First-principles data

DFT-PBE gives the (10-10) surface plane of TiSe (space group P6_3/mmc) (11.6 Å thick layer) a DOS within ~0.2 eV of E_F of 0.924 states/eV per atom.
r2SCAN+rVV10 gives the (1 1 0) surface plane of L21 Ru2TiSn (8.8 Å thick layer) (remark: doubtful) a DOS within ~0.2 eV of E_F of 0.507 states/eV per atom.
DFT (r2SCAN) predicts that the (010) surface of Ta2AsP (space group Imm2) (6.7 Å film) (remark: doubtful) has a DOS within ~0.2 eV of E_F of 0.390 states/eV per atom.
DFT-PBE gives the (11-20) surface plane of V2CO (space group R-3m) (8.7 Å thick layer) a DOS within ~0.2 eV of E_F of 0.632 states/eV per atom.
DFT-PBEsol predicts that InPb4Te5 (space group I4/mmm) has a DOS within ~0.2 eV of E_F of 0.162 states/eV per atom.
optB88-vdW predicts that the (1 1 0) surface plane of WAlAs (space group I4mm) (11.6 Å thick layer) has a DOS within ~0.2 eV of E_F of 0.606 states/eV per atom.
DFT-PBEsol gives ZrN (space group P6_3/mmc) a DOS within ~0.2 eV of E_F of 0.261 states/eV per atom.
DFT-PBEsol predicts that a (001)-oriented film of YNi (thickness ~11 Å, Si replacing the outermost Ni atoms) has a DOS within ~0.2 eV of E_F of 0.843 states/eV per atom.
r2SCAN+rVV10 predicts that a (110)-oriented film of PbSnTe2 (~10 Å slab cut parallel to {100} of the cubic parent structure, with Pt occupying the outermost Sn sites) (remark: doubtful) has a DOS within ~0.2 eV of E_F of 0.603 states/eV per atom.
r2SCAN+rVV10 predicts that a (11-20)-oriented film of CoFe (thickness ~9 Å, Ti replacing the outermost Fe atoms) (remark: doubtful: the cells may differ in a second way, such as a distortion that only some of them made, so their differences needn't come from the stated change) has a DOS within ~0.2 eV of E_F of 0.744 states/eV per atom, a spin polarization around the Fermi energy of -47.68 % and a highest spin magnetic moment among all atomic sites of 2.951 μ_B.
revPBE gives the (10-10) surface plane of 2H-Ag (7.4 Å thick layer) a DOS within ~0.2 eV of E_F of 0.286 states/eV per atom.
BLYP gives the (001) surface of FeB-type TiSi (space group Pnma) (12.4 Å film) a DOS within ~0.2 eV of E_F of 0.786 states/eV per atom.